PBEsol+DMFT gives tetragonal MnRh4AuGa2 intermetallic [P4/mmm, #123] a maximum PM-phase persistent d-shell moment of 3.352 μB and a largest instantaneous d-electron local moment of 3.570 μB.
PBEsol+DMFT predicts that Pb substituting for Li in LiMnBO3 [P-6] (1 in 6) (remark: not the ground state) has a maximum PM-phase persistent d-shell moment of 4.841 μB and a largest instantaneous d-electron local moment of 4.857 μB.
PBEsol+DMFT gives a (100)-oriented slab of tungsten boride WB (approximately 10 Å thick, with Mo on the outermost W sites) a maximum PM-phase persistent d-shell moment of 0.166 μB, a largest instantaneous d-electron local moment of 1.769 μB and a ratio of the quasiparticle effective mass to the band mass of 1.076.
PBEsol+DMFT gives tetragonal hafnium nickel silicide HfNi2Si2 [I4/mmm, #139] a maximum PM-phase persistent d-shell moment of 0.048 μB and a largest instantaneous d-electron local moment of 0.963 μB.
PBEsol+DMFT gives tetragonal HfNbAg intermetallic [P4/nmm, #129] a maximum PM-phase persistent d-shell moment of 0.089 μB, a largest instantaneous d-electron local moment of 1.740 μB and a ratio of the quasiparticle effective mass to the band mass of 1.062.
PBEsol+DMFT gives a neutral silicon antisite on the cobalt site (next to 8 Co) in cubic cobalt silicide Co3Si [Fm-3m, #225] (periodic cell with 32 atoms) a maximum PM-phase persistent d-shell moment of 1.578 μB and a largest instantaneous d-electron local moment of 1.830 μB.
PBEsol+DMFT gives tetragonal titanium nickel antimonide Ti2Ni9Sb [P4/mmm, #123] a maximum PM-phase persistent d-shell moment of 0.078 μB and a largest instantaneous d-electron local moment of 1.605 μB.
PBEsol+DMFT gives a neutral calcium antisite on the cobalt site in monoclinic CaCoAsO4F [C2/c, #15] (periodic cell with 32 atoms) a maximum PM-phase persistent d-shell moment of 2.890 μB and a largest instantaneous d-electron local moment of 2.910 μB.
PBEsol+DMFT gives monoclinic tantalum vanadium nitride TaV2N(001) [C2/m, #12] (11.2 Å thin film) a maximum PM-phase persistent d-shell moment of 2.089 μB and a largest instantaneous d-electron local moment of 2.676 μB.
PBEsol+DMFT predicts that tetragonal Ti3Fe2Pd intermetallic [P4/mmm, #123] has a maximum PM-phase persistent d-shell moment of 0.167 μB, a largest instantaneous d-electron local moment of 1.686 μB and a ratio of the quasiparticle effective mass to the band mass of 1.238.
PBEsol+DMFT predicts that hexagonal nickel zinc germanide Ni6Zn2Ge [P-62m, #189] has a maximum PM-phase persistent d-shell moment of 0.132 μB, a largest instantaneous d-electron local moment of 0.977 μB and a ratio of the quasiparticle effective mass to the band mass of 1.579.
PBEsol+DMFT predicts that orthorhombic manganese selenide MnSe [Pmm2, #25] has a maximum PM-phase persistent d-shell moment of 4.773 μB and a largest instantaneous d-electron local moment of 4.796 μB.
PBEsol+DMFT predicts that LiMn2Rh3 [P4/mmm] has a maximum PM-phase persistent d-shell moment of 3.681 μB and a largest instantaneous d-electron local moment of 3.838 μB.
PBEsol+DMFT gives substitutional cobalt in Cu (12.5% Co doping) a maximum PM-phase persistent d-shell moment of 1.259 μB and a largest instantaneous d-electron local moment of 1.695 μB.
PBEsol+DMFT predicts that tetragonal Ti4MnCu intermetallic [P4/mmm, #123] has a maximum PM-phase persistent d-shell moment of 0.409 μB and a largest instantaneous d-electron local moment of 1.868 μB.
PBEsol+DMFT predicts that a two-dimensional (2D) nanosheet of monoclinic palladium nickel selenide Pd3NiSe8 [C2/m, #12] (2 monolayers) has a maximum PM-phase persistent d-shell moment of 0.097 μB, a largest instantaneous d-electron local moment of 1.101 μB and a ratio of the quasiparticle effective mass to the band mass of 1.089.